compound	system	method	result
product complex of the gas-phase protolysis Pt(MeCp)(CH3)3 + PH3 → Pt(CH3)3(PH2) + MeCpH	singlet; MeCpH: 1-methylcyclopentadiene	ωB97X-D3(BJ)	Pt–C distance (bond broken in the reaction) 2.25 Å; Mayer bond order (MBO) of the Pt–C bond cleaved during the reaction 0.90; H–P distance (bond broken in the reaction) 2.50 Å; Mayer bond order (MBO) of the H–P bond cleaved during the reaction 0.03; separation of the platinum and phosphorus atoms between which the reaction forms a bond 2.39 Å; Mayer bond order of the new Pt–P bond made by the reaction 0.82
reactant complex of the gas-phase protolysis Pt(MeCp)(CH3)2F + HF → Pt(MeCp)(CH3)F2 + CH4	multiplicity: singlet	ωB97X-D3(BJ)	Pt–C distance (bond broken in the reaction) 2.05 Å; Mayer bond order (MBO) of the Pt–C bond cleaved during the reaction 0.92; H–F distance (bond broken in the reaction) 0.98 Å; Mayer bond order (MBO) of the H–F bond cleaved during the reaction 0.83; separation of the platinum and fluorine atoms between which the reaction forms a bond 3.52 Å; Mayer bond order of the new Pt–F bond made by the reaction 0.05
gas-phase protolysis Pt(CH3)CpF2 + HF → PtCpF3 + CH4	-	ωB97X-D3(BJ)	length of the first reactant's platinum–carbon bond undergoing reaction 2.04 Å; first-reactant Mayer bond order for the Pt–C bond that undergoes reaction 0.91; Pt Hirshfeld charge (first reactant) 0.59 e; H–F interatomic distance for the bond undergoing reaction in the second reactant 0.93 Å; MBO(H–F) for the reacting bond in the second reactant 0.97
transition state of the gas-phase protolysis Pt(MeCp)(CH3)Cl2 + HCl → Pt(MeCp)Cl3 + CH4	spin multiplicity 1, reaction step 2/2	ωB97X-D3(BJ)	Pt–C distance (bond broken in the reaction) 2.89 Å; Mayer bond order (MBO) of the Pt–C bond cleaved during the reaction 0.20; H–Cl distance (bond broken in the reaction) 2.60 Å; Mayer bond order (MBO) of the H–Cl bond cleaved during the reaction 0.02; separation of the platinum and chlorine atoms between which the reaction forms a bond 3.62 Å; Mayer bond order of the new Pt–Cl bond made by the reaction 0.17
reactant complex of the gas-phase protolysis Pt(CH3)(cod)(OH) + H2O → Pt(cod)(OH)2 + CH4	singlet; cod: 1,5-cyclooctadiene	ωB97X-D3(BJ)	Pt–C distance (bond broken in the reaction) 2.04 Å; Mayer bond order (MBO) of the Pt–C bond cleaved during the reaction 0.92; H–O distance (bond broken in the reaction) 0.99 Å; Mayer bond order (MBO) of the H–O bond cleaved during the reaction 0.97; separation of the platinum and oxygen atoms between which the reaction forms a bond 3.94 Å; Mayer bond order of the new Pt–O bond made by the reaction 0.00